Computed values

With AMSET without the carriers' screening of phonons (r2SCAN's bands fitted to HSE06's, with spin-orbit coupling), we obtain for ZnIn₂GeN₄ (I-42m) an electron mobility at 600 K (AMSET) of 266 cm²/Vs, an AMSET power factor at 600 K and optimal electron doping of 4.7 μW/(cm K²), a S (AMSET, ne = 10¹⁹ cm⁻³, T = 600 K) of -140 uV/K, a peak n-type ZT at 600 K with an assumed lattice thermal conductivity of 0.23, an electron drift mobility along the second-best axis at T = 600 K from AMSET of 264 cm²/Vs and an inverse electron lifetime due to polar phonons in the impurity-free crystal at 600 K of 40.7 per ps.

Calculations on Cd₃BeS₄ (I-42m) with a thermal average over PBEsol's bands (fitted to HSE06's) yield an electron conductivity effective mass (HSE06) of 0.225 m_0.

With r²SCAN, we obtain for Sc₄C₃ (I-43d) an average volume per atom of 13.3 A^3/atom.

With r²SCAN, we obtain for the (101) surface plane of Sr₂CuCoN₂ (P4₂/mnm) a surface energy γ of 1.09 J/m2.